Simulation summary

surface-hydroxylated m-HfO2(-111) (2.3 OH_t and 2.3 OH_br per nm²), C atom (bonded to 3 H and O; C-O 1.39 Å) of intact adsorbed Ti(OMe)4, coverage 0.76 per nm²; HSE06 ΔSCF on r2SCAN+rVV10 geometries (remark: not checked against measurements; a bond of the surface opens); core-level C 1s binding-energy shift (relative to C bonded to 3 H and O in gaseous Ti(OMe)4): 0.71 eV